Compound & Symmetry & System & Functional & Remark & E$_{surf}$ [J/m2] & expt. \\
\hline
B-phase VO$_2$ & - & (001) surface, film 18.5 angstroms in thickness & DFT-r2SCAN & doubtful: it includes the strain energy of another functional's geometry & 0.61 & - \\
monoclinic PtCu$_6$ & C2/m, monoclinic & (100) surface, film 12.9 angstroms in thickness & MEAM (force field) & - & 1.27 & - \\
Sc4AlGaN6 & C2/m & (010) surface, 13.8 Å film & vdW-DF-cx & doubtful: it includes the strain energy of another functional's geometry & 3.06 & - \\
LiRuIn2 & Fm-3m & (110) surface, 4.5 Å film & PET-MAD-S 1.6 (machine-learned potential) & - & 0.92 & - \\
monoclinic PtPdCu$_2$ & C2/m, monoclinic & (010) surface, film 8.2 angstroms in thickness & DFT-PBE & - & 1.72 & - \\
β-Ge$_3$N$_4$ & - & (0001) surface, film 7.7 angstroms in thickness & TPSS & doubtful: it includes the strain energy of another functional's geometry & 1.99 & - \\
ZrOs2 & P63/mmc & (10-10) surface, 9.0 Å film & PET-OMat-S (machine-learned potential) & - & 2.48 & - \\
PdSn4 & Ccce & (110) surface, 5.6 Å film & WC & doubtful: it includes the strain energy of another functional's geometry & 0.68 & - \\
m-HfO$_2$ & - & (010) surface, film 7.7 angstroms in thickness & SevenNet-0 (machine-learned potential) & - & 2.31 & - \\
TaTi2C3 & Immm & (010) surface, 4.4 Å film & DFT-PBE & - & 1.81 & - \\
wurtzite AlSb & P63mc & (11-20) surface, 13.0 Å film & PET-OMat-S (machine-learned potential) & - & 0.48 & - \\
cubic Cu & Fm$\bar{3}$m, cubic & (110) surface, film 7.5 angstroms in thickness & DFT-PBEsol & doubtful: it includes the strain energy of another functional's geometry & 1.89 & Cu (Fm-3m): mean surface energy 1.73 J/m² (at high temperature, in vacuum or inert gas, zero creep) \\